Computed values

| Formula | System | Method | Remark | Result |
|---|---|---|---|---|
| SiCl2F2(ads) → SiClF2(ads) + Cl(ads) on Ni-terminated δ-Ni2Si(100) (axes b < a < c) | - | harmonic transition-state theory on RPBE//rev-vdW-DF2 | - | log10 of the backward rate constant in s⁻¹ (300 °C, per site at unit coverages) 0.2; log10 of the reaction probability per collision from the gas (300 °C) -8.7 |
| hydrogen transfer from adsorbed CNH to the Si-terminated (10-11) surface of hexagonal MoSi2 to form adsorbed CN | - | harmonic transition-state theory on RPBE//rev-vdW-DF2 | the surface itself rearranges | log10 of the backward rate constant in s⁻¹ (300 °C, per site at unit coverages) 0.7 |
| Langmuir–Hinshelwood step AlH3Cl* + MoO2Cl* → MoHO2Cl* + AlH2Cl* on Mo(110) | - | harmonic transition-state theory on rev-vdW-DF2 | this method missed its lab check on barriers; the barrier may be far too high, as the path may not begin at the reactant's lowest pose; the path may not begin at the reactant's pose; only an estimate, as no saddle converged | log10 of the backward rate constant in s⁻¹ (300 °C, per site at unit coverages) -0.4 |
| reaction AlH(acac)* → Al(acac)* + H* on Al/Co-terminated CoAl(110) | acac: acetylacetonate | harmonic transition-state theory on r2SCAN+rVV10//rev-vdW-DF2 | the same calculation in rev-vdW-DF2 missed its lab check on barriers; the slab's lower magnetic state isn't used | log10 of the backward rate constant in s⁻¹ (300 °C, per site at unit coverages) 12.5 |
| dissociation of adsorbed CN into adsorbed C and N atoms on the Ni/Si-terminated NiSi(111) surface | - | harmonic transition-state theory on rev-vdW-DF2 | this method missed its lab check on barriers; the surface itself rearranges | log10 of the backward rate constant in s⁻¹ (300 °C, per site at unit coverages) 0.5 |
| bond scission of adsorbed C2H5 that gives CH3* and CH2* on Si-terminated WSi2(112) with the tetragonal crystal structure | - | harmonic transition-state theory on rev-vdW-DF2 | this method missed its lab check on barriers; the surface itself rearranges | log10 of the backward rate constant in s⁻¹ (300 °C, per site at unit coverages) -9.4 |
| the reaction Sc(MeCp)3* → Sc(cyclo[C(CH2)CHCHCHCH])(MeCp)2* + H* on Al/Sc-terminated Al3Sc(111) | - | harmonic transition-state theory on rev-vdW-DF2 | this method missed its lab check on barriers; a bond is so stretched that an adsorbate may be little more than its pieces | log10 of the backward rate constant in s⁻¹ (300 °C, per site at unit coverages) 1.0 |
| reaction Ru(Me-amd)2(CO)* → Ru(Me-amd)(CO)* + Me-amd* on Ru(10-11) | Me-amd: N,N'-dimethylacetamidinate | harmonic transition-state theory on r2SCAN+rVV10//rev-vdW-DF2 | the same calculation in rev-vdW-DF2 missed its lab check on barriers; close to its periodic image, so may depend on the cell's size | log10 of the backward rate constant in s⁻¹ (300 °C, per site at unit coverages) 2.5 |